DFT results

Formula  System  Theory  Remark  Result
dissociation of adsorbed HF into F* and H* on Mo(321) at a F precoverage of 10.8 nm⁻²  1.11 nm² cell  harmonic transition-state theory on rev-vdW-DF2  this method missed its lab check on clean surfaces' barriers; the barrier may be too high, as the path starts above the reactants' lowest state  decadic logarithm of the forward rate coefficient in s⁻¹ at 200 °C 6.9; decadic logarithm of the forward rate coefficient in s⁻¹ at 300 °C 7.8; decadic logarithm of the forward rate coefficient in s⁻¹ at 400 °C 8.5; 300 °C reverse rate constant per site at unit coverages, log10(k/s⁻¹) 2.5; log10 of the reactive sticking coefficient at 300 °C, neglecting site blocking by the layer -4.7
the reaction CH2CCH* → CHCCH* + H* on Ru(10-11)  -  harmonic transition-state theory on r2SCAN+rVV10//rev-vdW-DF2  the same calculation in rev-vdW-DF2 missed its lab check on barriers  decadic logarithm of the forward rate coefficient in s⁻¹ at 200 °C 10.2; decadic logarithm of the forward rate coefficient in s⁻¹ at 300 °C 10.7; decadic logarithm of the forward rate coefficient in s⁻¹ at 400 °C 11.1; 300 °C reverse rate constant per site at unit coverages, log10(k/s⁻¹) 5.1